DFT results

When a neutral N interstitial in Sc5RuNi2 in I4/mcm (32-atom cell) is calculated with vdW-DF3-opt1, the density of states within about 0.4 eV of the Fermi level is 0.900 states/eV per atom. When the RhAu4 (101) surface in I4/m (thickness t = 10.2 Å) is calculated with DFT-HSE06, the work function is 5.27 eV. We ran HSE06+D3(BJ) on a freestanding sheet of HfSnPtSe6 in R3 (1-layer-thick film) and found that its mean electron mass is 0.98 electron masses. When NbVI6 in P-31m is calculated with HSE06+D3(BJ), the theoretical widest gap near the Fermi level is 0.862 eV, the theoretical gap between filled and empty levels is 0.862 eV and the largest spin moment on one atom is 2.660 μB.